HSE06 (relaxed in HSE06) predicts that O-vacancy defect in low-density a-InGaZnO$_{4}$ (5.24 g cm⁻³) (sample #5 (168 atoms), Fermi level at the CBM, relative to ½O$_{2}$) (remark: a learned potential made the glass; not checked against measurements; the highest saddle's energy is only estimated; corrected for the glass's own relaxation) has an E$_{form}$,min + E$_{mig}$ (long-range), charge +2 of 4.24 eV.
HISS predicts that an O vacancy in amorphous In-Ga oxide (In:Ga = 2:1) (180-atom sample no. 5, Fermi level at the conduction band minimum, against ½O2) (remark: a learned potential made the glass; not checked against measurements; corrected for the glass's own relaxation) has an E$_{form}$,min + E$_{mig}$ (long-range), charge +2 of 3.09 eV.
DD-PBE0 gives an O vacancy in amorphous In-Zn oxide (In:Zn = 5:1) (174-atom sample no. 3, Fermi level at the conduction band minimum, against ½O2) (remark: a learned potential made the glass; not checked against measurements; corrected for the glass's own relaxation) an E$_{form}$,min + E$_{mig}$ (long-range), charge +2 of 2.86 eV.